Computed values

Task: estimate the r2SCAN+rVV10 result for ZnSm2BaSe5 in I4/mcm (remark: 4f moments left out).
Answer: net magnetic moment 0.00 μB/atom

Task: estimate the an estimate of Ce³⁺'s light (r2SCAN+U ΔSCF and a learned potential's force constants, scaled to measurement) result for GaMgBaLiSiN4 in I41/a.
Answer: estimated energy of Ce³⁺'s 5d-4f emission 2.23 eV

Q: What does r²SCAN give for GaZr3O in Cmcm?
A: The shear modulus is 78 GPa and the Young's modulus is 199 GPa.

Task: estimate the HSE06 result for AlSiCN in Pmc21 (carriers: holes) (remark: or more).
Answer: hole mass in HSE06, in the heaviest direction 50 mₑ

Task: estimate the r²SCAN result for WTi2HfC4 in P63/mmc.
Answer: formation energy -0.79 eV/atom

Q: What does r²SCAN give for Ta14O17 in I4/mmm?
A: The density is 10.93 g/cm³, the energy above competing phases is 85 meV/atom, the cohesive energy is 7.46 eV/atom and the states at Fermi level is 0.22 per eV per atom.

Q: What does r²SCAN give for LaBa24O25 in R-3m?
A: The bulk modulus is 76 GPa.

Q: What does r²SCAN give for Hf2CN4 in P-3m1?
A: The bulk modulus is 179 GPa.

Task: estimate the RPA, on RPBE's structures result for the (001) surface of ZrIn2 in I41/amd (sites: 1).
Answer: adsorption energy of H in the RPA 0.10 eV, adsorption energy of N in the RPA -0.72 eV and adsorption energy of H less that of N in the RPA 0.82 eV

Task: estimate the r²SCAN result for the (101) surface of Ba2AgScO4 in P4/mmm.
Answer: surface energy 0.85 J/m2

Q: What does r2SCAN+rVV10 give for La3KTe4(01-18) surface in R-3m?
A: The work function is 2.94 eV.

Q: What does r2SCAN+rVV10 give for CsY3Zr5N9 in P3m1?
A: The formation energy is -1.87 eV/atom.

Q: What does r2SCAN+U give for NiAs2O4 in P42/mbc?
A: The density is 4.70 g/cm³ and the energy above competing phases is -39 meV/atom.

Q: What does HSEsol give for ZnMgCu2Cs2Te4 in C222?
A: The theoretical band gap is 2.18 eV.

Task: estimate the PBEsol result for LaFe2Si2C in I4/mmm.
Answer: density 5.96 g/cm³, energy above competing phases 186 meV/atom and states at Fermi level 0.70 per eV per atom

Q: What does r²SCAN give for Pt4KGe12(310) surface in Im-3 (remark: perhaps lowered by a distortion)?
A: The surface energy is 0.84 J/m2.